Relaxed structures from a DFT study of Be on In's site at the In core of the perfect 60° dislocation in InP (F-43m)

They can include metastable forms and reference structures, such as a clean host or a free molecule. Learned potentials proposed many of the starting structures, and made any amorphous part.

The defect in the dipole's cell (BeIn287P288, charge +1), relaxed in r2SCAN:
576
Lattice="19.6787 -20.5315 -0.9592 23.5939 20.5315 0.4259 0 0 16.707" pbc="T T T"
P 23.945 -3.84 -0.059
In 19.053 -2.973 -0.066
In 26.355 -2.984 -0.056
P 16.712 -3.879 0.041
P 21.717 -7.25 0.126
P 29.084 -7.19 0.136
In 24.122 -6.402 0.092
P 31.569 -3.591 0.068
P 21.509 -17.53 0.215
In 23.971 -16.654 0.207
P 24.134 -14.086 0.226
In 26.581 -13.256 0.231
P 26.639 -10.667 0.193
In 21.78 -9.81 0.202
In 29.074 -9.808 0.217
In 16.907 -6.416 0.209
In 31.511 -6.252 0.187
P 11.416 -0.626 0.24
In 16.807 -16.67 0.276
P 16.946 -14.119 0.341
In 19.346 -13.233 0.266
P 19.38 -10.679 0.264
In 14.62 -9.845 0.4
P 14.55 -7.317 0.412
In 34.161 -2.949 0.413
P 12.238 -10.715 0.537
In 12.06 -3.078 0.458
In 9.826 -6.609 0.646
P 42.12 -0.463 0.594
In 37.461 0.453 0.606
P 34.915 -0.427 0.65
P 7.41 -7.326 0.771
P 9.8 -4.123 0.805
P 37.985 2.968 0.776
In 5.352 -2.929 0.935
In 33.495 4.047 0.881
In 35.845 7.304 0.887
P 33.425 6.547 1
P 6.032 -0.444 1.144
In 1.307 0.47 1.112
P 31.121 3.168 1.106
In 31.016 10.692 1.111
In 8.566 0.388 1.166
P 9.209 2.901 1.195
In 28.655 7.361 1.185
P 28.619 9.882 1.214
In 11.792 3.605 1.277
P 11.771 6.253 1.255
P 26.309 6.43 1.305
In 14.185 7.204 1.319
P 14.206 9.822 1.255
P 21.484 9.814 1.342
In 16.642 10.667 1.324
In 23.88 10.695 1.31
P 16.723 13.254 1.326
P 23.948 13.252 1.348
In 26.342 14.155 1.301
Be 30.67 1.253 1.407
P 16.856 2.955 1.441
In 26.446 3.889 1.355
P 19.113 6.39 1.381
In 21.515 7.253 1.369
In 19.17 14.089 1.37
P 19.394 16.656 1.439
P 26.539 16.703 1.398
In 21.855 17.546 1.442
P 14.922 -0.555 1.465
P 24.111 2.964 1.469
In 19.261 3.824 1.47
In 17.262 0.404 1.629
P 22.171 -0.459 1.722
P 29.502 -0.328 1.713
In 24.532 0.434 1.716
P 20.287 -3.845 2.042
In 22.668 -2.985 2.002
P 27.724 -3.75 2.07
In 15.501 -3.002 2.111
In 30.184 -2.884 2.11
P 25.392 -7.22 2.192
In 20.491 -6.395 2.207
In 27.815 -6.348 2.208
In 20.353 -16.652 2.308
P 20.522 -14.094 2.348
In 22.942 -13.222 2.314
P 22.997 -10.654 2.291
P 30.275 -10.725 2.317
In 25.42 -9.801 2.273
P 18.112 -7.27 2.298
P 32.727 -7.169 2.302
P 17.926 -17.566 2.354
In 15.807 -13.224 2.439
In 18.191 -9.815 2.356
P 15.806 -10.689 2.477
In 13.362 -6.474 2.513
In 35.199 -6.401 2.452
P 13.221 -3.955 2.524
P 35.382 -3.813 2.504
In 11.05 -9.902 2.643
In 37.901 -2.998 2.569
P 11.015 -7.398 2.715
P 38.519 -0.477 2.704
In 40.995 0.439 2.683
In 34.433 0.77 2.788
In 6.284 -6.435 2.877
In 8.772 -3.17 2.922
In 36.961 3.946 2.882
P 6.37 -3.903 3.004
P 34.516 3.233 3.028
P 37.004 6.464 2.967
In 32.255 7.375 3.109
P 2.435 -0.426 3.194
In 4.909 0.466 3.228
In 29.914 4.042 3.218
P 32.22 9.884 3.179
P 9.52 -0.729 3.285
P 5.473 2.996 3.252
In 7.986 3.798 3.279
P 8.101 6.384 3.282
P 29.87 6.548 3.253
In 10.567 7.183 3.331
In 13.003 10.734 3.329
In 27.442 10.733 3.314
In 13.556 0.258 3.428
P 13.136 2.84 3.388
P 15.45 6.368 3.424
In 25.109 7.286 3.399
P 17.859 9.81 3.418
P 25.066 9.834 3.391
In 20.279 10.665 3.432
P 27.479 13.268 3.377
In 22.778 14.113 3.445
P 27.642 3.023 3.454
In 15.551 3.78 3.498
In 22.894 3.845 3.544
P 22.733 6.399 3.461
In 17.871 7.232 3.46
P 20.361 13.232 3.454
P 23.003 16.671 3.522
In 25.426 17.592 3.498
P 20.517 2.969 3.577
In 28.131 0.526 3.739
P 18.545 -0.455 3.76
P 25.809 -0.453 3.82
In 20.917 0.426 3.772
P 23.949 -3.835 4.113
In 19.054 -2.971 4.11
In 26.357 -2.974 4.123
P 16.713 -3.876 4.217
P 21.719 -7.247 4.301
P 29.087 -7.187 4.313
In 24.124 -6.398 4.267
P 31.573 -3.58 4.277
P 21.509 -17.53 4.389
In 23.971 -16.653 4.382
P 24.134 -14.086 4.402
In 26.582 -13.255 4.405
In 19.346 -13.232 4.442
P 19.38 -10.677 4.439
P 26.641 -10.666 4.368
In 21.781 -9.808 4.377
In 29.075 -9.806 4.391
In 16.91 -6.412 4.386
In 31.514 -6.245 4.37
P 11.417 -0.626 4.415
In 16.808 -16.67 4.451
P 16.946 -14.118 4.517
In 14.626 -9.837 4.579
P 14.553 -7.31 4.589
In 12.06 -3.079 4.634
In 34.174 -2.925 4.581
P 12.245 -10.7 4.717
In 9.826 -6.61 4.822
P 42.12 -0.463 4.76
In 37.469 0.446 4.825
P 7.411 -7.328 4.945
P 34.926 -0.417 4.902
P 9.801 -4.123 4.982
P 37.989 2.965 4.956
In 5.352 -2.929 5.111
In 35.862 7.32 5.079
In 33.419 4.095 5.192
P 33.442 6.591 5.188
P 6.032 -0.444 5.32
In 8.568 0.388 5.343
In 1.308 0.47 5.283
P 31.088 3.179 5.284
In 31.017 10.689 5.285
P 9.21 2.901 5.372
P 11.771 6.253 5.431
In 28.658 7.358 5.356
P 14.207 9.823 5.433
P 28.62 9.879 5.386
In 11.793 3.605 5.454
In 26.442 3.887 5.543
P 26.311 6.429 5.483
In 14.186 7.204 5.496
In 21.515 7.252 5.547
P 21.484 9.814 5.519
In 16.642 10.667 5.501
In 23.881 10.695 5.486
P 16.723 13.255 5.504
P 23.948 13.252 5.525
In 19.17 14.089 5.544
In 26.342 14.156 5.478
P 14.921 -0.554 5.642
P 16.856 2.955 5.618
P 24.107 2.962 5.643
In 19.261 3.824 5.646
P 19.114 6.39 5.557
P 19.394 16.656 5.612
P 26.539 16.704 5.575
In 21.856 17.545 5.618
In 17.262 0.405 5.805
P 22.177 -0.458 5.89
P 29.323 -0.422 5.887
In 24.542 0.431 5.871
P 20.288 -3.844 6.217
P 27.681 -3.803 6.247
In 22.669 -2.984 6.176
In 15.502 -3.001 6.287
In 30.116 -2.898 6.303
In 31.39 0.874 6.29
P 25.374 -7.241 6.368
In 20.492 -6.394 6.383
In 27.795 -6.383 6.387
P 17.929 -17.566 6.529
In 20.354 -16.654 6.483
P 20.52 -14.096 6.524
In 22.939 -13.228 6.491
P 22.99 -10.662 6.467
P 30.274 -10.724 6.493
In 18.194 -9.813 6.533
In 25.412 -9.817 6.45
P 18.113 -7.268 6.474
P 32.728 -7.166 6.482
In 15.812 -13.221 6.62
In 35.198 -6.394 6.629
P 15.81 -10.687 6.655
In 13.363 -6.471 6.691
P 13.221 -3.952 6.701
P 35.379 -3.807 6.678
In 37.9 -3.006 6.746
In 11.051 -9.897 6.823
P 11.016 -7.392 6.893
P 38.551 -0.495 6.887
In 41.012 0.438 6.857
In 6.284 -6.436 7.052
In 8.771 -3.171 7.099
In 34.019 0.714 7.063
In 36.963 3.941 7.066
P 37.016 6.461 7.149
P 6.369 -3.903 7.18
P 34.571 3.178 7.214
In 32.254 7.393 7.296
P 2.434 -0.425 7.368
In 4.908 0.467 7.402
P 5.473 2.996 7.427
In 29.904 4.067 7.372
P 29.866 6.57 7.436
P 32.219 9.9 7.361
P 9.519 -0.729 7.464
In 7.986 3.798 7.455
P 8.101 6.384 7.458
In 10.566 7.184 7.507
In 13.002 10.736 7.507
In 27.443 10.732 7.487
In 13.556 0.259 7.606
P 13.136 2.841 7.565
P 27.643 3.012 7.633
P 15.45 6.368 7.601
P 22.734 6.398 7.637
In 17.872 7.232 7.637
In 25.11 7.287 7.575
P 17.86 9.81 7.595
P 25.067 9.835 7.568
In 20.28 10.666 7.609
P 20.36 13.233 7.63
P 27.48 13.268 7.552
In 22.778 14.114 7.621
In 15.553 3.78 7.675
In 22.892 3.843 7.72
P 23.003 16.671 7.698
In 25.426 17.592 7.674
P 20.516 2.968 7.753
P 18.547 -0.455 7.934
In 20.919 0.425 7.943
In 28.063 0.497 7.934
P 25.753 -0.474 8.005
P 23.933 -3.847 8.291
In 19.054 -2.971 8.285
In 26.341 -2.991 8.298
In 24.117 -6.408 8.445
P 16.713 -3.876 8.394
P 31.572 -3.573 8.446
P 26.64 -10.67 8.545
P 21.712 -7.253 8.478
P 29.088 -7.192 8.491
In 31.513 -6.234 8.546
P 21.511 -17.53 8.565
In 16.814 -16.672 8.631
In 23.972 -16.655 8.558
P 24.134 -14.088 8.578
In 26.582 -13.257 8.583
In 19.348 -13.234 8.619
P 19.379 -10.68 8.617
In 21.779 -9.813 8.555
In 29.075 -9.808 8.57
In 16.91 -6.412 8.562
P 11.417 -0.625 8.593
P 16.951 -14.121 8.695
In 14.627 -9.837 8.755
P 14.553 -7.31 8.765
In 12.061 -3.077 8.811
In 34.19 -2.902 8.765
P 12.247 -10.701 8.894
P 42.129 -0.465 8.938
In 9.826 -6.607 9
In 37.469 0.443 8.984
P 7.41 -7.322 9.124
P 35.002 -0.425 9.061
P 38.007 2.959 9.133
P 9.801 -4.121 9.159
In 5.352 -2.93 9.288
In 33.444 4.084 9.318
In 35.86 7.318 9.252
P 31.09 3.194 9.44
P 33.442 6.585 9.364
P 6.029 -0.444 9.497
In 8.564 0.388 9.52
In 1.312 0.47 9.461
P 9.208 2.901 9.548
In 28.652 7.368 9.535
In 31.014 10.697 9.466
In 11.792 3.605 9.631
P 11.77 6.253 9.608
P 14.206 9.823 9.609
P 28.617 9.888 9.566
In 26.44 3.884 9.713
P 19.115 6.389 9.735
P 26.309 6.427 9.659
In 14.185 7.204 9.672
In 21.517 7.252 9.723
P 21.485 9.814 9.696
In 16.641 10.668 9.677
In 23.882 10.696 9.664
P 16.723 13.255 9.678
P 23.948 13.252 9.702
In 19.169 14.089 9.722
In 26.343 14.154 9.655
P 14.924 -0.553 9.819
P 16.858 2.955 9.795
P 24.104 2.962 9.822
In 19.263 3.824 9.825
P 19.395 16.654 9.79
P 26.538 16.703 9.752
In 21.855 17.546 9.794
In 17.265 0.404 9.982
P 22.157 -0.464 10.072
P 29.319 -0.42 10.057
In 24.516 0.429 10.057
P 20.282 -3.848 10.395
P 27.677 -3.805 10.421
In 22.662 -2.989 10.354
In 31.413 0.863 10.376
P 25.373 -7.244 10.545
In 15.503 -3 10.464
In 30.113 -2.897 10.467
P 22.99 -10.664 10.645
In 25.412 -9.819 10.627
In 20.488 -6.398 10.56
In 27.794 -6.385 10.561
P 17.939 -17.568 10.706
In 20.36 -16.654 10.661
P 20.522 -14.097 10.702
In 22.941 -13.229 10.668
P 30.274 -10.727 10.671
In 18.191 -9.816 10.709
P 18.11 -7.271 10.651
P 32.728 -7.167 10.656
In 15.809 -13.226 10.793
P 15.808 -10.69 10.831
In 35.198 -6.398 10.805
In 13.364 -6.47 10.868
P 13.222 -3.951 10.878
P 35.387 -3.817 10.855
In 37.903 -2.997 10.923
In 11.051 -9.896 10.997
In 41.017 0.436 11.035
P 11.017 -7.392 11.07
P 38.567 -0.491 11.054
In 6.284 -6.434 11.232
In 34.04 0.679 11.185
In 36.951 3.929 11.23
In 8.771 -3.17 11.276
P 37.015 6.453 11.32
P 6.369 -3.901 11.358
P 34.56 3.159 11.368
P 2.432 -0.424 11.549
In 29.904 4.067 11.533
In 32.255 7.392 11.464
P 32.219 9.9 11.537
P 9.519 -0.728 11.639
In 4.907 0.466 11.581
P 5.471 2.996 11.606
In 7.985 3.797 11.632
P 8.1 6.383 11.636
P 29.865 6.571 11.607
P 13.136 2.841 11.741
In 10.566 7.182 11.684
P 25.067 9.834 11.746
In 13.001 10.737 11.683
In 27.442 10.733 11.669
P 27.479 13.269 11.732
In 13.556 0.258 11.782
P 27.643 3.014 11.805
P 15.45 6.368 11.777
P 22.734 6.398 11.815
In 17.871 7.233 11.813
In 25.11 7.285 11.752
P 17.859 9.811 11.771
In 20.279 10.666 11.785
P 20.36 13.233 11.808
In 22.777 14.115 11.798
P 20.518 2.968 11.933
In 15.552 3.78 11.852
In 22.895 3.843 11.9
P 23.001 16.673 11.876
In 25.425 17.592 11.851
P 18.545 -0.456 12.116
In 20.916 0.425 12.129
In 28.062 0.5 12.1
P 25.752 -0.474 12.179
P 23.931 -3.848 12.468
In 19.054 -2.972 12.465
In 26.338 -2.992 12.47
In 24.116 -6.409 12.621
P 16.713 -3.877 12.572
P 31.572 -3.574 12.614
P 21.51 -17.531 12.747
In 23.971 -16.655 12.737
P 26.64 -10.67 12.722
In 21.778 -9.814 12.732
In 29.075 -9.809 12.746
P 21.711 -7.254 12.655
P 29.088 -7.193 12.666
In 16.91 -6.413 12.74
In 31.513 -6.236 12.719
In 16.816 -16.672 12.801
P 24.134 -14.088 12.756
In 26.582 -13.258 12.76
In 19.346 -13.234 12.796
P 19.378 -10.68 12.794
P 11.417 -0.625 12.769
P 16.949 -14.121 12.871
In 14.626 -9.838 12.93
P 14.553 -7.311 12.942
In 34.192 -2.907 12.933
In 12.061 -3.077 12.988
P 12.246 -10.702 13.068
P 42.124 -0.463 13.124
In 37.474 0.439 13.142
In 9.826 -6.608 13.176
P 35.012 -0.434 13.213
P 7.41 -7.324 13.302
P 9.801 -4.122 13.336
P 38.011 2.956 13.298
In 35.861 7.317 13.419
In 5.351 -2.929 13.466
In 33.441 4.084 13.459
P 33.443 6.584 13.534
In 1.309 0.47 13.643
P 31.081 3.216 13.613
In 31.015 10.694 13.642
P 6.029 -0.443 13.675
In 8.565 0.388 13.697
P 9.208 2.901 13.726
In 28.656 7.36 13.711
P 28.619 9.882 13.745
In 11.792 3.605 13.808
P 11.77 6.253 13.785
P 26.311 6.426 13.838
In 14.185 7.204 13.849
P 14.206 9.822 13.785
In 23.88 10.696 13.84
In 26.342 14.156 13.833
In 26.451 3.884 13.891
P 19.114 6.39 13.911
In 21.516 7.252 13.9
P 21.484 9.814 13.873
In 16.642 10.668 13.854
P 16.723 13.255 13.857
P 23.948 13.253 13.879
In 19.169 14.09 13.899
P 26.538 16.704 13.929
P 14.922 -0.555 13.996
P 16.856 2.955 13.972
P 24.114 2.963 14.002
In 19.261 3.824 14.001
P 19.393 16.656 13.969
In 21.853 17.547 13.973
P 29.302 -0.426 14.228
In 17.262 0.404 14.161
In 24.531 0.432 14.238
P 22.17 -0.46 14.254
In 22.667 -2.987 14.533
In 31.396 0.862 14.475
P 20.286 -3.846 14.574
P 27.675 -3.807 14.595
In 15.501 -3.002 14.642
In 30.109 -2.9 14.626
P 25.372 -7.244 14.721
In 20.49 -6.396 14.738
In 27.793 -6.386 14.735
In 20.353 -16.654 14.84
In 22.939 -13.229 14.845
P 22.989 -10.664 14.822
P 30.274 -10.725 14.849
In 25.411 -9.818 14.803
P 18.112 -7.271 14.828
P 32.729 -7.17 14.829
P 17.927 -17.566 14.887
P 20.52 -14.097 14.879
In 18.192 -9.816 14.886
In 15.808 -13.225 14.969
P 15.807 -10.69 15.007
In 13.363 -6.472 15.044
In 35.198 -6.397 14.982
P 35.379 -3.811 15.037
P 13.221 -3.953 15.055
In 37.898 -3.004 15.102
In 11.051 -9.899 15.172
P 11.016 -7.394 15.246
P 38.543 -0.49 15.234
In 41.007 0.439 15.218
In 34.004 0.684 15.289
In 6.284 -6.435 15.408
In 36.969 3.936 15.389
P 6.369 -3.902 15.535
In 8.771 -3.171 15.453
P 34.579 3.144 15.5
P 37.011 6.456 15.494
In 32.258 7.388 15.634
P 2.433 -0.424 15.728
In 29.915 4.066 15.724
P 32.22 9.894 15.715
P 9.52 -0.729 15.816
In 4.908 0.467 15.76
P 5.473 2.996 15.784
In 7.985 3.798 15.81
P 8.1 6.384 15.814
P 29.869 6.567 15.791
In 27.443 10.732 15.845
P 13.135 2.841 15.918
In 10.566 7.183 15.861
In 25.109 7.287 15.927
P 17.86 9.81 15.948
P 25.066 9.835 15.922
In 13.002 10.734 15.858
P 27.479 13.268 15.908
In 13.555 0.258 15.959
P 27.657 3.01 15.988
In 15.551 3.78 16.028
P 15.45 6.368 15.954
P 22.734 6.398 15.991
In 17.871 7.232 15.99
In 20.279 10.666 15.962
P 20.36 13.233 15.985
In 22.777 14.114 15.975
In 25.425 17.592 16.029
P 20.517 2.968 16.108
In 22.894 3.844 16.075
P 23.002 16.672 16.053
P 18.546 -0.456 16.292
In 20.917 0.426 16.305
In 28.083 0.494 16.298
P 25.771 -0.467 16.37
